First-principles data

amorphous Ga-Zn oxide (Ga:Zn = 2:1), Ga atom (neighbours O at 1.82, 1.83, 1.83 and 1.85 Å; nearest metal Zn at 3.03 Å; 4.66 Å from the defect) at an O vacancy holding one H (charge 0; as H on metal; the missing O was bonded to 3 Ga; nearest metals Ga at 1.7 Å, Ga at 1.7 Å, Ga at 2.0 Å, Ga at 3.3 Å and Zn at 3.4 Å) by LAK on r2SCAN geometries (remark: not checked against measurements; a learned potential made the glass; the isotropic part lacks core polarization; this form is never the stable one in HSE06) -> Ga-69 isotropic HFCC 40.0 MHz, smallest-magnitude principal value of the ⁶⁹Ga hyperfine tensor 37.9 MHz, ⁶⁹Ga hyperfine coupling A_yy (intermediate-magnitude principal value) 38.3 MHz, principal ⁶⁹Ga HFCC (largest in magnitude) 43.8 MHz
amorphous gallium zinc oxide with an atomic Ga:Zn ratio of 1:2, Ga atom (neighbours O at 1.81, 1.85, 1.86 and 1.87 Å; nearest metal Zn at 2.75 Å; 4.11 Å from the defect) at an O vacancy (charge +1; the missing O was bonded to 1 Ga and 3 Zn; nearest metals Ga at 1.6 Å, Zn at 2.0 Å, Zn at 2.2 Å, Zn at 2.3 Å and Zn at 3.2 Å) by DFT-r2SCAN (remark: not checked against measurements; a learned potential made the glass; this method's Ga and In couplings were 30 to 70% too small in two measured radicals; the isotropic part lacks core polarization; this form is never the stable one in HSE06) -> Ga-69 isotropic HFCC 48.1 MHz, smallest-magnitude principal value of the ⁶⁹Ga hyperfine tensor 45.9 MHz, ⁶⁹Ga hyperfine coupling A_yy (intermediate-magnitude principal value) 46.1 MHz, principal ⁶⁹Ga HFCC (largest in magnitude) 52.2 MHz
amorphous indium gallium oxide with an atomic In:Ga ratio of 1:5, Ga atom (neighbours O at 1.84, 1.85, 1.86 and 1.87 Å; nearest metal Ga at 3.07 Å; 4.65 Å from the defect) at an O vacancy (charge +1; the missing O was bonded to 1 In and 2 Ga; nearest metals Ga at 1.5 Å, Ga at 2.0 Å, In at 2.5 Å, Ga at 3.3 Å and Ga at 3.6 Å) by LAK on r2SCAN geometries (remark: not checked against measurements; a learned potential made the glass; the isotropic part lacks core polarization; this form is never the stable one in HSE06) -> Ga-69 isotropic HFCC 35.5 MHz, smallest-magnitude principal value of the ⁶⁹Ga hyperfine tensor 33.9 MHz, ⁶⁹Ga hyperfine coupling A_yy (intermediate-magnitude principal value) 34.3 MHz, principal ⁶⁹Ga HFCC (largest in magnitude) 38.2 MHz
amorphous indium gallium oxide with an atomic In:Ga ratio of 1:2, Ga atom (neighbours O at 1.80, 1.86 and 1.89 Å; nearest metal Ga at 2.92 Å; 1.84 Å from the defect) with the most spin in its sphere at an O vacancy (charge +1; the missing O was bonded to 1 In and 3 Ga; nearest metals Ga at 1.8 Å, Ga at 1.8 Å, Ga at 2.3 Å, In at 2.8 Å and Ga at 3.1 Å) by LAK on r2SCAN geometries (remark: not checked against measurements; a learned potential made the glass; the isotropic part lacks core polarization; this form is never the stable one in HSE06) -> Ga-69 isotropic HFCC 2187 MHz, smallest-magnitude principal value of the ⁶⁹Ga hyperfine tensor 2110 MHz, ⁶⁹Ga hyperfine coupling A_yy (intermediate-magnitude principal value) 2112 MHz, principal ⁶⁹Ga HFCC (largest in magnitude) 2340 MHz
amorphous gallium zinc oxide with an atomic Ga:Zn ratio of 5:1, Ga atom (neighbours O at 1.86, 1.87, 1.88 and 1.90 Å; nearest metal Ga at 2.90 Å; 2.06 Å from the defect) at an O vacancy (charge +1; the missing O was bonded to 3 Ga; nearest metals Ga at 1.9 Å, Ga at 2.1 Å, Ga at 2.2 Å, Zn at 2.9 Å and Ga at 3.0 Å) by DFT-r2SCAN (remark: not checked against measurements; a learned potential made the glass; it may ionize in a larger cell; this method's Ga and In couplings were 30 to 70% too small in two measured radicals; the isotropic part lacks core polarization; this form is never the stable one in HSE06) -> Ga-69 isotropic HFCC 241 MHz, smallest-magnitude principal value of the ⁶⁹Ga hyperfine tensor 232 MHz, ⁶⁹Ga hyperfine coupling A_yy (intermediate-magnitude principal value) 235 MHz, principal ⁶⁹Ga HFCC (largest in magnitude) 258 MHz
amorphous In-Ga-Zn-O (In:Ga:Zn = 1:3:2), Ga atom (neighbours O at 1.81, 1.85 and 1.85 Å; nearest metal In at 2.83 Å; 2.79 Å from the defect) with the most spin in its sphere at an O vacancy holding one H (charge 0; as H on metal; the missing O was bonded to 2 Ga and 1 Zn; nearest metals Ga at 1.7 Å, Zn at 2.0 Å, Ga at 2.8 Å, Ga at 3.3 Å and Ga at 3.3 Å) by LAK on r2SCAN geometries (remark: not checked against measurements; a learned potential made the glass; it may ionize in a larger cell; the isotropic part lacks core polarization; this form is never the stable one in HSE06) -> Ga-69 isotropic HFCC 2006 MHz, smallest-magnitude principal value of the ⁶⁹Ga hyperfine tensor 1937 MHz, ⁶⁹Ga hyperfine coupling A_yy (intermediate-magnitude principal value) 1940 MHz, principal ⁶⁹Ga HFCC (largest in magnitude) 2143 MHz
Ga2O3 with an amorphous structure, Ga atom (neighbours O at 1.88, 1.94, 2.08 and 2.31 Å; nearest metal Ga at 2.99 Å; 1.89 Å from the defect) with the most spin in its sphere at an O vacancy (charge +1; the missing O was bonded to 3 Ga; nearest metals Ga at 1.9 Å, Ga at 2.3 Å, Ga at 2.9 Å, Ga at 3.2 Å and Ga at 3.5 Å) by HSE06 on r2SCAN geometries (remark: not checked against measurements; a learned potential made the glass; this method's Ga and In couplings were 30 to 70% too small in two measured radicals; the isotropic part lacks core polarization; this form is never the stable one in HSE06) -> Ga-69 isotropic HFCC 4163 MHz, smallest-magnitude principal value of the ⁶⁹Ga hyperfine tensor 4085 MHz, ⁶⁹Ga hyperfine coupling A_yy (intermediate-magnitude principal value) 4086 MHz, principal ⁶⁹Ga HFCC (largest in magnitude) 4320 MHz
a-InGaZnO4 cooled at a rate of 3 × 10¹² K/s, Ga atom (neighbours O at 1.79, 1.88 and 1.89 Å; nearest metal Zn at 2.99 Å; 1.79 Å from the defect) with the most spin in its sphere at an O vacancy (charge +1; the missing O was bonded to 2 Ga and 2 Zn; nearest metals Ga at 1.8 Å, Zn at 2.0 Å, Zn at 2.3 Å, Ga at 2.4 Å and Ga at 3.6 Å) by LAK on r2SCAN geometries (remark: not checked against measurements; a learned potential made the glass; the isotropic part lacks core polarization; this form is never the stable one in HSE06) -> Ga-69 isotropic HFCC 1353 MHz, smallest-magnitude principal value of the ⁶⁹Ga hyperfine tensor 1287 MHz, ⁶⁹Ga hyperfine coupling A_yy (intermediate-magnitude principal value) 1290 MHz, principal ⁶⁹Ga HFCC (largest in magnitude) 1482 MHz
amorphous In-Ga-Zn-O (In:Ga:Zn = 4:2:3), Ga atom (neighbours O at 1.82, 1.84 and 1.86 Å; nearest metal Zn at 2.81 Å; 1.65 Å from the defect) with the most spin in its sphere at an O vacancy (charge +1; the missing O was bonded to 1 In, 1 Ga and 1 Zn; nearest metals Ga at 1.7 Å, In at 2.0 Å, Zn at 2.3 Å, In at 3.2 Å and Zn at 3.4 Å) by LAK on r2SCAN geometries (remark: not checked against measurements; a learned potential made the glass; the isotropic part lacks core polarization; this form is never the stable one in HSE06) -> Ga-69 isotropic HFCC 1121 MHz, smallest-magnitude principal value of the ⁶⁹Ga hyperfine tensor 1055 MHz, ⁶⁹Ga hyperfine coupling A_yy (intermediate-magnitude principal value) 1058 MHz, principal ⁶⁹Ga HFCC (largest in magnitude) 1251 MHz
amorphous In-Ga-Zn-O (In:Ga:Zn = 1:2:1), Ga atom (neighbours O at 1.82, 1.84, 1.85 and 1.90 Å; nearest metal Zn at 3.17 Å; 4.66 Å from the defect) at an O vacancy (charge +1; the missing O was bonded to 2 Ga and 1 Zn; nearest metals Zn at 1.8 Å, Ga at 1.8 Å, Ga at 2.9 Å, Ga at 3.2 Å and Ga at 3.2 Å) by LAK on r2SCAN geometries (remark: not checked against measurements; a learned potential made the glass; the isotropic part lacks core polarization; this form is never the stable one in HSE06) -> Ga-69 isotropic HFCC 31.0 MHz, smallest-magnitude principal value of the ⁶⁹Ga hyperfine tensor 28.5 MHz, ⁶⁹Ga hyperfine coupling A_yy (intermediate-magnitude principal value) 28.8 MHz, principal ⁶⁹Ga HFCC (largest in magnitude) 35.7 MHz
amorphous In-Ga-Zn-O (In:Ga:Zn = 2:3:1), Ga atom (neighbours O at 1.81, 1.84 and 1.91 Å; nearest metal Ga at 3.04 Å; 1.77 Å from the defect) with the most spin in its sphere at an O vacancy (charge +1; the missing O was bonded to 1 In and 2 Ga; nearest metals Ga at 1.8 Å, Ga at 2.0 Å, In at 2.3 Å, Ga at 3.4 Å and Zn at 3.6 Å) by HSE06 on r2SCAN geometries (remark: not checked against measurements; a learned potential made the glass; this method's Ga and In couplings were 30 to 70% too small in two measured radicals; the isotropic part lacks core polarization; this form is never the stable one in HSE06) -> Ga-69 isotropic HFCC 1968 MHz, smallest-magnitude principal value of the ⁶⁹Ga hyperfine tensor 1901 MHz, ⁶⁹Ga hyperfine coupling A_yy (intermediate-magnitude principal value) 1904 MHz, principal ⁶⁹Ga HFCC (largest in magnitude) 2100 MHz
amorphous gallium zinc oxide with an atomic Ga:Zn ratio of 1:1, Ga atom (neighbours O at 1.83, 1.86 and 1.97 Å; nearest metal Zn at 2.68 Å; 1.58 Å from the defect) with the most spin in its sphere at an O vacancy (charge +1; the missing O was bonded to 1 Ga and 2 Zn; nearest metals Ga at 1.6 Å, Zn at 1.8 Å, Zn at 2.3 Å, Ga at 3.1 Å and Ga at 3.5 Å) by HSE06 on r2SCAN geometries (remark: not checked against measurements; a learned potential made the glass; this method's Ga and In couplings were 30 to 70% too small in two measured radicals; the isotropic part lacks core polarization; this form is never the stable one in HSE06) -> Ga-69 isotropic HFCC 2112 MHz, smallest-magnitude principal value of the ⁶⁹Ga hyperfine tensor 2033 MHz, ⁶⁹Ga hyperfine coupling A_yy (intermediate-magnitude principal value) 2033 MHz, principal ⁶⁹Ga HFCC (largest in magnitude) 2270 MHz